Q: What does ωB97X-D3(BJ) give for the gas-phase protolysis AlF3 + PH3 → Al(PH2)F2 + HF?
A: The Al-P distance (new bond in the first product) is 2.28 Å, the Al-P Mayer bond order (new bond in the first product) is 1.14, the Hirshfeld charge on the Al in the first product is 0.65 e, the H-F distance (new bond in the second product) is 0.93 Å and the H-F Mayer bond order (new bond in the second product) is 0.97.